First-principles data

At the SevenNet-l3i5+D3(BJ) (machine-learned potential) level, H2As2ZrO6 (space group P-3m1) shows a lowest optical phonon at the zone centre (negative if imaginary) of -101.8 cm⁻¹.
According to GGA-PBEsol, GdNi4In (space group F-43m) has a volume of 14.1 Å³/atom.
At the HSE level, GeSi5 (space group P3m1) (at 1.5 GPa) shows a calculated smallest direct gap of 2.261 eV.
According to r²SCAN, Nb3Ru6Mn2Fe (space group Immm) has a mean distance from Mn to its 8 nearest neighbours of 2.685 Å.